Calculated properties

At the GGA-PBE level, an atomically thin sheet of GeSb<sub>2</sub>Te<sub>4</sub> (remark: doubtful) shows a conduction band minimum below the vacuum level of 3.90 eV.
According to SevenNet-l3i5 (machine-learned potential), rock-salt ZrN [Fm-3m] has a ΔE<sub>f</sub> of -1.72 eV atom⁻¹. Experiment gives it a formation enthalpy of -87 kcal/mol (298 K).
According to PET-MAD-S 1.6 (machine-learned potential), trigonal Zr2Ti2NbWN6 [#156] (SL with (m, n) = (2, 2)) has a volume per atom of 10.7 Å³ per atom.
At the HSEsol level, an atomically thin sheet of MgCl<sub>2</sub> (parallel-stacked bilayer with Cl directly above non-interfacial Cl) shows a conduction band minimum below the vacuum level of 2.01 eV.
According to PBE+D3(BJ), a sheet of BiAsSe2Te (two layers, parallel, Te over Se) (remark: doubtful) has a conduction band minimum below the vacuum level of 5.18 eV.
According to GGA-PBE, GdPtBi [#216] has a calculated E<sub>g</sub> of 0.00 eV.
According to LDA (VWN), an atomically thin sheet of HfSTe (bilayer, one layer rotated by 180°, Te directly above Te) has a N(E) within ~0.2 eV of E<sub>F</sub> of 0.248 states/eV per atom.
According to PBE+D3(BJ), an atomically thin sheet of AsSbSe<sub>2</sub>Te (180°-twisted bilayer, Se-on-As stacking) has an interlayer binding energy E<sub>b</sub> of the two sheets of 0.406 J m-2.